Computed values

Calculations on ordered MoS1.5Se0.5 (P3m1, #156) (uniaxial strain ε = -2% along [0001]) with GFN1-xTB (tight binding) (remark: doubtful: it relaxed to a cell whose proportions differ from the given one's by over 8%) yield a volume of 18.1 Å³/atom.

Calculations on ordered In0.4Ga0.6As (I-4m2, #119) with DFT (LDA) yield a lowest optical phonon at the zone centre (negative if imaginary) of 44.46 cm⁻¹.

With DFT-PBE, we obtain for ordered In0.5Ga0.5Sb (P3m1, #156) (remark: without LO-TO splitting) a highest zone-center phonon frequency of 200 cm-1.

With DFT-PBEsol, we obtain for Sb3Al3N2As4 (P3m1) a density of states within about 0.4 eV of the Fermi level of 0.270 states/eV per atom.